{"compound": "Σ3 (111)[1-10] symmetric tilt grain boundary in fluorite NiSi2", "system": "pulled along its normal at 0 K with the lateral lattice held, 30-site bicrystal 3.8 Å across at its narrowest with boundaries 16 Å apart, 450 eV cutoff, strain counted from the clean bicrystal's length", "method": "r2SCAN", "remark": "not fully relaxed", "max. cavity radius r_max (to nearest nucleus, ε = 12%) [Å]": 2.9, "maximum sideways shift between adjacent atoms at a strain of 12% [Å]": 0.2}